Mg3WO6 (space group P21/c) by r²SCAN -> nearest-neighbour W–O distance 1.90 angstrom, nearest-neighbour Mg–O distance 2.00 angstrom
Cu2CdGeTeSe3 (space group Cm), 300 K by r2SCAN+rVV10 -> lattice thermal conductivity 3.7 W/m·K, κ_lat without phonon-isotope scattering 3.7 W/m·K, lattice contribution to the thermal conductivity with 100 nm grains 1.8 W/m·K, thermal diffusivity of the lattice 2.2 mm²/s, C_V per unit volume 1.65 MJ/(m³ K), heat-capacity-weighted phonon–phonon linewidth in per cent of frequency 3.2
Nb2NiRuSn2 (space group I-42d) by r²SCAN -> specific heat at constant volume at 298 K 0.240 J/(g K)
Mg2Al2Se5 (space group P-3m1) by r2SCAN+SOC -> intrinsic Seebeck coefficient at 900 K with DOS scattering -924 μV K⁻¹
Sm2ZrS5 (space group Pnma), 300 K by r²SCAN -> ω at 50% κ_ph accumulation 46 cm-1, ω at 90% κ_ph accumulation 121 cm-1
YHg (space group Pm-3m) by r²SCAN -> largest phonon frequency in the Brillouin zone 153 cm-1, mean phonon frequency 84 cm-1, θ_D (from mean phonon frequency) 161 K, max. phononic bandgap width 0 cm-1, vibrational zero-point energy 15.6 meV per atom, specific heat at constant volume at 298 K 0.169 J/(g K)
RbReO4 (space group I41/a), holes by HSE06+SOC (remark: The holes are so heavy that they may hop rather than move in bands, which the calculation assumes) -> Seebeck coefficient S at T = 600 K and doping concentration 1e+18 cm⁻³ 872 μV K⁻¹, Seebeck coefficient S at T = 600 K and doping concentration 1e+19 cm⁻³ 674 μV K⁻¹, Seebeck coefficient S at T = 600 K and doping concentration 1e+20 cm⁻³ 475 μV K⁻¹, Seebeck coefficient S at T = 600 K and doping concentration 1e+21 cm⁻³ 278 μV K⁻¹
Ba2Ag2ThSe5 (space group C2/m) by r2SCAN+rVV10 -> mean onsite force constant of the silver atoms 59 N/m, mean onsite force constant of the barium atoms 60 N/m, mean onsite force constant of the thorium atoms 153 N/m, mean onsite force constant of the selenium atoms 90 N/m
Ca4GeP4 (space group P42/nmc), p-type transport by HSE06+SOC -> peak relaxation-time-normalized power factor at 300 K 9.2 ×10¹⁰ W/(m K² s), peak relaxation-time-normalized power factor at 600 K 25 ×10¹⁰ W/(m K² s), peak relaxation-time-normalized power factor at 900 K 39 ×10¹⁰ W/(m K² s)
Sr2LaPtO6 (space group P21/c), 600 K by r²SCAN -> median heat-carrier MFP 8.6 nm, κ-weighted median phonon speed 2.5 km/s, median lifetime of the phonons responsible for heat conduction 2.9 ps
CaIrO3 (space group Cmcm) by r²SCAN -> thermal pressure coefficient along the a axis at 300 K 3.8 MPa/K, ∂P_b/∂T at constant strain at 300 K 4.1 MPa/K, compressive thermal stress along c per unit temperature rise in a fixed cell at 300 K 4.3 MPa/K
BaS3 (space group P-421m), 600 K by r2SCAN+rVV10 -> cubic force at classical thermal amplitudes (% of harmonic) 29, percentage contribution of four-phonon processes to the scattering of heat-carrying phonons 13, percentage contribution of tunneling to thermal conductivity 11